DFT results

According to HSE06 ΔSCF on r2SCAN geometries, the Na-In pair (NaZn–InZn) in wurtzite zinc oxide (charge 0, atom: O with 2 Zn at 1.95 Å, 1 In at 2.02 Å and 1 Na at 2.21 Å, 2.0 Å from the defect) (remark: such values missed their lab check) has a change in oxygen 1s binding energy from its perfect-crystal value of -0.08 eV.

According to r2SCAN ΔSCF on r2SCAN+rVV10 geometries, a Cl atom (in Cl4Mo; bonded to Mo, and to Pd of the surface; one of 4 alike) of the adsorbed product of the step MoCl5 → MoCl4* + Cl* on bare Pd(111) (coverage 0.95 per nm²) (remark: its lab check passed, but had no case like this; may be in another magnetic state; the product may have lower forms; may include a change of magnetic state) has a Cl 2p3/2 core-level binding energy relative to E_F (calibrated against one experimental peak) of 197.70 eV.